First-principles data

- ScCrV2O6 (P1): r2SCAN+U formation energy per atom -2.8 eV atom⁻¹
- Rb2NbF7 (C2/c): r2SCAN formation energy per atom -3.4 eV atom⁻¹